Calculated properties

Compound, Case, Theory, Remark, Energy change on co-adsorbing the two unreacted molecules (negative means bound) [eV], Energy of the separated products relative to the separated reactants [eV], ΔE (separated reactants → adsorbed products) [eV], E_des (both gaseous products together) [eV]
amorphous SiO2 with a surface F coverage of 4.1 nm⁻², "etch step (*O)SiF3 + HF(g) + HF(g) → *OH + HF(g) + SiF4(g) (HF breaking the last Si-O back bond, with a second HF as the proton's relay; once the site has reacted with 2 HF), initial d(Si-F) = 1.56, 1.57, 1.57 Å and d(Si-O) = 1.60 Å at the reacting Si, 1.60 Å bond broken, cell area 1.45 nm²", r²SCAN+rVV10, "not checked against measurements; one patch of a glass that a learned potential made; one site of one small amorphous model; the surface is metastable, as it has a lower form", -1.03, -0.04, -0.72, 0.69